Computed values

When a near-interface Al-O bond (regular, non-defective) in the Al₂O₃/GaN(0001) stack (1.1 Å into the amorphous Al2O3 from interface 2, the N face, (000-1), of GaN against Al2O3, total charge 0, reaction: among the atoms of Al-O + HF, a step that breaks Al-O and O-H and forms Al-O and O-H) is calculated with HISS (remark: one path at one site in one model; not checked against measurements), the energy of the initial state relative to the neutral site alone and HF in the gas is -0.20 eV and the energy of the final state relative to the neutral site alone and HF in the gas is 0.23 eV.
When a single Nb adatom on bare β-Mo2N(001) (unreacted with the surface) is calculated with RPBE (remark: the same calculation in r2SCAN+rVV10 missed its lab check), the binding energy against the free atom (positive if bound) is 4.60 eV.
We ran HSE06 on r2SCAN+rVV10 geometries on a bilayer of BiTeI (I-Bi-Te from the bottom) on BiTeI (Te-Bi-I from the bottom) in AbC AbC stacking (sites labeled bottom to top, uppercase for anions and lowercase for cations) (remark: not checked against measurements) and found that its valence band maximum relative to the vacuum above (at 0.24 of the way from Γ to K) is -5.943 eV, its share of the valence band maximum on layer 1 from the bottom is 50 %, its share of the valence band maximum on layer 2 from the bottom is 50 %, its conduction band minimum relative to the vacuum above (at Γ) is -3.959 eV, its share of the conduction band minimum on layer 1 from the bottom is 50 % and its share of the conduction band minimum on layer 2 from the bottom is 50 %.
We ran ωB97M-V/SMD//B3LYP-D4 on intermediate 2 for Br₂ oxidation of the Al-N bond of AlCl₂(H₂O)-NH₂ (AlN cluster model) in aqueous solution (3 further explicit waters, etchant at 1 mol/L, multistep oxidation; at this point: with the bond whole and no new group other than water on the metal after the oxidant has split) and found that its Al-N Wiberg bond order (bond to the leaving group) is 0.33, its intrinsic atomic orbital charge on the central Al is 1.19 e and its intrinsic atomic orbital charge on the leaving N is -0.68 e.